Ru(0001)-(2×2) with 0.25 ML of O in hcp sites, surface O atom (bonded to 3 Ru, and to Ru of the adsorbate; 0.1 Å above the adsorbate-free surface's top heavy atom) beside reacted (benzene)(1,3-cyclohexadiene)ruthenium (split into C6H8Ru (on O and Ru) and C6H6 (with no bond to the surface)), coverage 0.99 per nm² by r2SCAN on r2SCAN+rVV10 geometries (remark: other products may be lower) -> ground-state q_Bader(O) -0.95 e, final-state Bader charge of O, including the core-hole charge -0.69 e
(001) facet of monoclinic-phase HfO2, fluorinated to 7.6 bridging F per nm², O atom (bonded to C) of intact adsorbed CO, coverage 0.95 per nm² by r2SCAN on r2SCAN+rVV10 geometries (remark: one of several forms of this termination; the surface is metastable, as it has a lower form) -> ground-state q_Bader(O) -1.10 e
ZnO(0001) (wurtzite, hydroxylated, 5.6 bridging OH/nm²), surface O atom (bonded to 2 H and Zn; donating an H bond to O; 0.6 Å above the adsorbate-free surface's top heavy atom) beside intact adsorbed CO, coverage 0.92 per nm² by r2SCAN on r2SCAN+rVV10 geometries (remark: the slab has an unscreened polarization field; a bond of the surface opens) -> ground-state q_Bader(O) -1.31 e, final-state Bader charge of O, including the core-hole charge -0.82 e
MgO (Fm-3m), N on O's site next to Ti on Mg's site, charge +1, atom: O with 1 Ti at 2.04 Å and 5 Mg at 2.12 to 2.20 Å, 2.0 Å from the defect by r2SCAN -> O Bader charge q (ground state) -1.56 e, change in O Bader charge relative to the perfect crystal 0.11 e
hydroxylated α-Al2O3(0001) surface with 15.3 bridging OH groups per nm², O atom (in a molecule with no bond to the surface; bonded to H and C; donating an H bond to O) of intact adsorbed EtCOOH, coverage 0.73 per nm² by r2SCAN on r2SCAN+rVV10 geometries -> ground-state q_Bader(O) -1.29 e, final-state Bader charge of O, including the core-hole charge -0.74 e, Bader electrons gained by the adsorbate upon core-hole creation (overestimates the charge transfer) 0.12
hydroxylated (0001) surface of hexagonal La2O3 with 10.0 OH groups per nm², surface O atom (bonded to H and 2 La, and to Hf of the adsorbate; 0.2 Å above the adsorbate-free surface's top heavy atom) beside the adsorbed product of the step O-Hf(NEtMe)3* + H2O → O-Hf(NEtMe)2(OH)* + HNEtMe (earlier: Hf(NEtMe)4 binds at O-H and loses NEtMe as HNEtMe), coverage 0.83 per nm² by r2SCAN on r2SCAN+rVV10 geometries (remark: one of several forms of this termination; the surface is metastable, as it has a lower form; the product may have lower forms; a little less sure, as it converged slowly) -> final-state Bader charge of O, including the core-hole charge -0.85 e
monoclinic zirconia (P2_1/c, monoclinic), vacancy–Ca complex (V_O–Ca_Zr), charge 0, on the O site with 3 Zr at 2.05 to 2.16 Å by r2SCAN -> O Bader charge (one atom, 2.2 Å from the defect center) -1.30 e, O Bader charge (one atom, 2.3 Å from the defect center) -1.30 e, 2-atom average of the O net atomic charge (Bader) at 2.5 Å from the defect center -1.35 e, Zr Bader charge (one atom, 2.8 Å from the defect center) 2.60 e, O Bader charge (one atom, 2.8 Å from the defect center) -1.33 e, 2-atom average of the O net atomic charge (Bader) at 3.1 Å from the defect center -1.32 e
cubic scandium oxide, vacancy–Al complex (V_O–Al_Sc), charge +2, on the Sc site with 6 O at 2.08 to 2.16 Å by r2SCAN -> O Bader charge (one atom, 3.2 Å from the defect center) -1.40 e, Sc Bader charge (one atom, 3.2 Å from the defect center) 2.01 e, O Bader charge (one atom, 3.3 Å from the defect center) -1.40 e, Sc Bader charge (one atom, 3.5 Å from the defect center) 2.08 e, 2-atom average of the Sc net atomic charge (Bader) at 3.6 Å from the defect center 2.08 e, 2-atom average of the O net atomic charge (Bader) at 4.4 Å from the defect center -1.37 e
iridium (Fm-3m, cubic), brittle cleavage on a (111) plane containing an interstitial oxygen layer, 3.91 O per nm² or 1 per 4 primitive cells of the plane, neutral cell, cut between atomic planes 2.22 Å apart, with O in the crystal before cleaving by r2SCAN -> partial charge on oxygen from Bader analysis -0.95 e, shortest oxygen-iridium distance 1.924 Å, length increase ΔL perpendicular to the sheet 0.34 Å
germanium dioxide (P4_2/mnm, tetragonal), rutile-type structure by r2SCAN -> q_Bader(O), 3-fold Ge-coordinated site -1.29 e, q_Bader(Ge), 6-fold O-coordinated site 2.58 e
β-gallium oxide, Ga–Ca complex (Ga_i–Ca_Ga), charge 0, on the Ga site with 6 O at 1.94 to 2.07 Å by r2SCAN -> O Bader charge (one atom, 2.7 Å from the defect center) -1.32 e, O Bader charge (one atom, 3.0 Å from the defect center) -1.32 e, O Bader charge (one atom, 3.1 Å from the defect center) -1.30 e, O Bader charge (one atom, 3.2 Å from the defect center) -1.32 e, Ga Bader charge (one atom, 3.4 Å from the defect center) 1.89 e, O Bader charge (one atom, 3.4 Å from the defect center) -1.32 e
rhombohedral lanthanum aluminate (R-3c, rhombohedral), Si–N complex (Si_Al–N_O), charge 0 by r2SCAN -> 4-atom average of the O net atomic charge (Bader) at 2.1 Å from the defect center -1.56 e, O Bader charge (one atom, 2.8 Å from the defect center) -1.55 e, 3-atom average of the La net atomic charge (Bader) at 2.8 Å from the defect center 2.12 e, Al Bader charge (one atom, 2.8 Å from the defect center) 2.51 e, La Bader charge (one atom, 2.9 Å from the defect center) 2.13 e, 2-atom average of the O net atomic charge (Bader) at 3.4 Å from the defect center -1.56 e
α-cristobalite SiO2(101) surface with 4.9 single silanol groups per nm², O atom (in H5O3Si2; bonded to 2 O) of the adsorbed product of the step O-SiH2(SiH3)* + O3 → O-SiH(SiH3)(OOOH)* (earlier: Si3H8 binds at O-H and loses SiH3 as SiH4), coverage 0.61 per nm² by r2SCAN on r2SCAN+rVV10 geometries (remark: the product may have lower forms) -> ground-state q_Bader(O) -0.03 e
clean c-TaN(100) with a distorted structure, O atom (bonded to C and Si, and to Ta of the surface) of intact adsorbed SiMe3(OMe), coverage 0.65 per nm² by r2SCAN on r2SCAN+rVV10 geometries (remark: the thin slab distorts; the surface is metastable, as it has a lower form; at best metastable, as a reacted form is lower; the hole is probably overscreened in this small cell) -> final-state Bader charge of O, including the core-hole charge -0.83 e, Bader electrons gained by the adsorbate upon core-hole creation (overestimates the charge transfer) 0.47
zircon-type hafnium silicate, Hf-site Sc (Sc_Hf), charge -1, atom: O with 1 Si at 1.61 Å, 1 Sc at 2.13 Å and 1 Hf at 2.21 Å, 2.1 Å from the defect by r2SCAN -> O Bader charge q (ground state) -1.49 e, change in O Bader charge relative to the perfect crystal -0.01 e
TiN(111) with a mixed O/OH termination (O:OH = 2:1) filling all sites of the next N layer, surface O atom (bonded to 3 Ti, and to Si of the adsorbate; 0.1 Å above the adsorbate-free surface's top heavy atom) beside the adsorbed product of the step O-H* + SiH3(NiPr2) → O-SiH3* + HNiPr2, coverage 1.08 per nm² by r2SCAN on r2SCAN+rVV10 geometries (remark: an idealized termination; the product may have lower forms) -> ground-state q_Bader(O) -1.52 e, final-state Bader charge of O, including the core-hole charge -0.93 e
alpha-tin monoxide (P4/nmm, tetragonal), vacancy–N complex (V_O–N_O), charge +1, atom: O with 4 Sn at 2.15 to 2.42 Å, 2.4 Å from the defect by r2SCAN -> O Bader charge q (ground state) -1.31 e, change in O Bader charge relative to the perfect crystal 0.01 e
Si0.5Ge0.5(100) with all dimers as OH–Si–Ge–H, alternating in orientation along the row, surface O atom (bonded to Si, and to Zr of the adsorbate; level with the adsorbate-free surface's top heavy atom) beside reacted Zr(NMe2)4 (turned into C8H25N4Zr (with H from the slab, on O)), coverage 0.82 per nm² by r2SCAN on r2SCAN+rVV10 geometries (remark: one random arrangement of the alloy; other products may be lower) -> ground-state q_Bader(O) -1.50 e, final-state Bader charge of O, including the core-hole charge -0.89 e
ordered Hf0.5Zr0.5O2 (Pc, monoclinic), W–Al complex (W_Hf–Al_Hf), polar orthorhombic phase, Hf and Zr in alternate (001) planes, charge +1 by r2SCAN -> O Bader charge (one atom, 4.1 Å from the defect center) -1.33 e, Zr Bader charge (one atom, 4.5 Å from the defect center) 2.67 e, Zr Bader charge (one atom, 5.0 Å from the defect center) 2.68 e
OH-terminated anatase TiO2(001) (4.7 terminal OH nm⁻²), O atom (bonded to C and Hf) of intact adsorbed Hf(OMe)4, coverage 0.78 per nm² by r2SCAN on r2SCAN+rVV10 geometries (remark: the real surface's full reconstruction is left out) -> ground-state q_Bader(O) -1.21 e, final-state Bader charge of O, including the core-hole charge -0.70 e, Bader electrons gained by the adsorbate upon core-hole creation (overestimates the charge transfer) 0.26
amorphous InGaZnO4 with 6.9 OH groups/nm², surface O atom (bonded to Ga and In, and to Ta of the adsorbate; 0.4 Å below the adsorbate-free surface's top heavy atom) beside the adsorbed product of the step O-Ta(NMe2)4* + H2O → O-Ta(NMe2)3(OH)* + HNMe2 (earlier: Ta(NMe2)5 binds at O-H and loses NMe2 as HNMe2), coverage 0.86 per nm² by r2SCAN on r2SCAN+rVV10 geometries (remark: one small patch, and a learned potential made the glass; the surface is metastable, as it has a lower form; the product may have lower forms) -> ground-state q_Bader(O) -1.27 e, final-state Bader charge of O, including the core-hole charge -0.79 e
sinoite (disilicon dinitride oxide), P–Al complex (P_Si–Al_Si), charge 0 by r2SCAN -> O Bader charge (one atom, 0.5 Å from the defect center) -1.58 e, 2-atom average of the N net atomic charge (Bader) at 2.5 Å from the defect center -2.24 e, N Bader charge (one atom, 2.6 Å from the defect center) -2.31 e, N Bader charge (one atom, 2.7 Å from the defect center) -2.31 e, N Bader charge (one atom, 2.9 Å from the defect center) -2.24 e, N Bader charge (one atom, 3.0 Å from the defect center) -2.31 e
bixbyite indium oxide (Ia-3, cubic), F–Hf complex (F_i–Hf_In), charge 0, on the In site with 6 O at 2.13 to 2.23 Å by r2SCAN -> 2-atom average of the O net atomic charge (Bader) at 2.0 Å from the defect center -1.29 e, O Bader charge (one atom, 2.1 Å from the defect center) -1.31 e, O Bader charge (one atom, 2.5 Å from the defect center) -1.32 e, 2-atom average of the In net atomic charge (Bader) at 2.9 Å from the defect center 1.98 e, O Bader charge (one atom, 3.0 Å from the defect center) -1.32 e, In Bader charge (one atom, 3.1 Å from the defect center) 1.96 e
adsorbate-free Ta (110) facet, O atom (bonded to H and C, and to 2 Ta of the surface) of intact adsorbed HCOOH, coverage 0.81 per nm² by r2SCAN on r2SCAN+rVV10 geometries -> ground-state q_Bader(O) -1.31 e, final-state Bader charge of O, including the core-hole charge -0.92 e, Bader electrons gained by the adsorbate upon core-hole creation (overestimates the charge transfer) 0.63